Computed values

crystal, case, functional, permanent electric dipole moment [D]
gaseous Zn(vinyl)2, name: divinylzinc, ωB97M-V without VV10//ωB97X-D3(BJ), 0.12